Computed values

At the r²SCAN level, MgYZn in P31m shows a density of states N(E) averaged over approximately EF ± 0.4 eV of 0.648 states/eV per atom.
At the r²SCAN level, a neutral silver antisite on the rhodium site (Ag_{Rh}) in RhAg7 in Fm-3m (32 atoms per supercell) shows a density of states N(E) averaged over approximately EF ± 0.4 eV of 0.326 states/eV per atom.
In the lab, UAs (phase not stated) shows an ordered moment of 1.93 μB (for U, 78 K, neutron diffraction). At the PBEsol+SOC level, B2 UAs shows a density of states N(E) averaged over approximately EF ± 0.4 eV of 2.218 states/eV per atom, a maximum site-projected spin moment of 2.160 μB and a largest orbital moment magnitude on any atom of 1.803 μB.
At the rev-vdW-DF2 level, a zirconium-for-vanadium substitution (Zr_{V}) (site 3 of 5) in V9Mo2 in C2/m (3.7% Zr-doped) shows a density of states N(E) averaged over approximately EF ± 0.4 eV of 1.349 states/eV per atom.
At the SOGGA11 level, ScNbCo4 in F-43m shows a density of states N(E) averaged over approximately EF ± 0.4 eV of 1.323 states/eV per atom.
At the v2-sregTM level, a cadmium-for-magnesium substitution (Cd_{Mg}) in Mg2Fe3Sn in R-3m (1 out of 8) shows a density of states N(E) averaged over approximately EF ± 0.4 eV of 0.790 states/eV per atom, a spin polarization P close to the Fermi level of -47.28 %, a net spin magnetisation per cell of 24.78 μB and a maximum site-projected spin moment of 2.219 μB.
According to r²SCAN+D3(BJ), Nb2Pt2S7Br in P3m1 (middle pair) (remark: doubtful: the average over energy may be far from the value at the Fermi level itself, and can even change the other way) has a density of states N(E) averaged over approximately EF ± 0.4 eV of 0.389 states/eV per atom.
At the SCAN+rVV10 level, NbFeIrAl in F-43m shows a density of states N(E) averaged over approximately EF ± 0.4 eV of 0.393 states/eV per atom, a spin polarization P close to the Fermi level of 77.57 % and a maximum site-projected spin moment of 1.308 μB.
At the optB88-vdW level, a neutral aluminum monovacancy (V_{Al}) (next to 1 N) in GaAl2N2As in P1 (24 atoms per supercell) shows a density of states N(E) averaged over approximately EF ± 0.4 eV of 0.184 states/eV per atom.
According to GFN1-xTB (tight binding), neutral interstitial carbon (C_{i}) in Si3CGe2 in Imm2 (30 atoms per supercell) has a density of states N(E) averaged over approximately EF ± 0.4 eV of 0.147 states/eV per atom.
According to GGA-PBEsol, a neutral Si vacancy in GdFeSi in P4/nmm (24-atom cell) (remark: doubtful) has a density of states N(E) averaged over approximately EF ± 0.4 eV of 1.003 states/eV per atom, a spin polarization P close to the Fermi level of 16.28 %, a net spin magnetisation per cell of 54.91 μB and a maximum site-projected spin moment of 7.093 μB.
According to r²SCAN, TaWSi in Pnma has a density of states N(E) averaged over approximately EF ± 0.4 eV of 0.564 states/eV per atom.
According to HISS, a neutral Ti-on-Mo antisite (site 2 of 3) in TiMo3Te8 in Pmm2 (24-atom cell) has a density of states N(E) averaged over approximately EF ± 0.4 eV of 0.434 states/eV per atom.
According to HSE, a chlorine-for-oxygen substitution (Cl_{O}) (site 1 of 3) in Ca2Co3O8 in C2/m (1 out of 16) (remark: doubtful: the cells may be in different spin or electronic states, so their differences needn't come from the stated change) has a density of states N(E) averaged over approximately EF ± 0.4 eV of 0.001 states/eV per atom and a maximum site-projected spin moment of 0.957 μB.
According to r²SCAN+rVV10, MoVSe2Te2 in Pm has a density of states N(E) averaged over approximately EF ± 0.4 eV of 0.420 states/eV per atom, a spin polarization P close to the Fermi level of -28.18 % and a maximum site-projected spin moment of 1.060 μB.
At the r²SCAN level, neutral interstitial molybdenum (Mo_{i}) in ZrMoN2 in P-6m2 (32 atoms per supercell) shows a density of states N(E) averaged over approximately EF ± 0.4 eV of 0.430 states/eV per atom.